When TaIr5Ga4 (P4/mmm) is calculated with r²SCAN, the volume is 14.2 Å³/atom. We ran r²SCAN+U on orthorhombic La<sub>2</sub>FeO<sub>5</sub> (Pnma, #62) and found that its energy of formation is -2.91 eV/atom. When monoclinic ZnAl (Cm, #8) is calculated with r²SCAN, the plasma frequency is 10.80 eV, the rms Fermi velocity is 15.0 ×10⁵ m/s, the resistivity times mean free path is 6.59 ×10⁻¹⁶ Ω m², the lowest plasma frequency is 10.49 eV, the highest plasma frequency is 11.09 eV and the resistivity times mean free path along best axis is 6.36 ×10⁻¹⁶ Ω m². When Ca2PdBi2 (C2/m) is calculated with r²SCAN+rVV10, the nearest neighbours (Pd–Bi) is 2.75 Å, the nearest neighbours (Ca–Pd) is 3.17 Å and the nearest neighbours (Ca–Bi) is 3.23 Å. When tetragonal V<sub>4</sub>Fe<sub>3</sub>Ru (P4/mmm, #123) is calculated with r²SCAN, the resistivity times mean free path along worst axis is 9.80 ×10⁻¹⁶ Ω m² and the spin polarisation of current is 27 %. We ran r²SCAN on cubic CaRh<sub>3</sub>O<sub>4</sub> (Pm-3n, #223) and found that its states at the Fermi level per eV per atom of its element (Ca 3d) is 0.040, its states at the Fermi level per eV per atom of its element (Rh 4d) is 0.96 and its states at the Fermi level per eV per atom of its element (O 2p) is 0.25. We ran r²SCAN+rVV10 shifted to the HSE06 gap on orthorhombic Sr<sub>2</sub>CaS<sub>3</sub> (Immm, #71) and found that its onset of direct absorption at 1 per μm is 3.98 eV, its computed onset above band gap is 0.57 eV, its onset of direct absorption at 10 per μm is 4.14 eV, its direct absorption at 589 nm is 0.00 per μm and its efficiency of an ideal solar cell 0.5 μm thick by direct absorption is 0.0 %. When tetragonal LaPdPtSi (P4/nmm, #129) is calculated with r²SCAN, the resistivity times mean free path along worst axis is 17.9 ×10⁻¹⁶ Ω m².